Computed values

Crystal, Symmetry, Case, Functional, Result
intermetallic Ta2Ti2Ir3Rh, "Fmmm, No. 69", at the lattice parameters of Ta2Mn2Ir3Rh, DFT-r2SCAN, mean distance to the nearest neighbour 2.716 Å; mean distance from the Ti site to its 12 nearest neighbours 2.768 Å
pyrite-type SnO2, Pa-3, +0.75% shear strain between [110] and [001], DFT-HSE06, mean distance to the nearest neighbour 2.074 Å; shortest distance from Sn to its first shell of neighbours 2.071 Å; longest distance from Sn to its first shell of neighbours 2.084 Å
cesium copper carbide (CsCuC2), "P42/mmc, No. 131", "uniaxial ε_[110] = +1.5%, ε_⊥ = 0", DFT-r2SCAN, mean distance to the nearest neighbour 1.948 Å; shortest distance from Cs to its first shell of neighbours 3.445 Å; longest distance from Cs to its first shell of neighbours 3.456 Å
Sc6Sb2PS3, "C2/m, No. 12", at the lattice parameters of Sc6As2PS3, DFT-r2SCAN, mean distance to the nearest neighbour 2.601 Å; mean distance from the Sb site to its 6 nearest neighbours 2.781 Å
intermetallic TaFe2Rh, "I4/mmm, No. 139", at the lattice parameters of CrFe2Rh, DFT-PBEsol, mean distance to the nearest neighbour 2.550 Å; mean distance from the Ta site to its 12 nearest neighbours 2.556 Å
Cu2Ga2STe3, "C2, No. 5", shear strain of +1.8% between the [100] and [010] directions, DFT-HSE06, mean distance to the nearest neighbour 2.433 Å; shortest distance from Cu to its first shell of neighbours 2.319 Å; longest distance from Cu to its first shell of neighbours 2.647 Å
TaNbO2Br4I2, Cm, "+1.6% uniaxial strain along [001], other dimensions held", r2SCAN+D3(BJ), mean distance to the nearest neighbour 2.329 Å; shortest distance from Br to its first shell of neighbours 2.436 Å; longest distance from Br to its first shell of neighbours 2.446 Å
In3AsS2Se4, "Cm, No. 8", at the lattice parameters of Sb3AsS2Se4, r2SCAN+D3(BJ), mean distance to the nearest neighbour 2.600 Å; mean distance from the In site to its 6 nearest neighbours 2.755 Å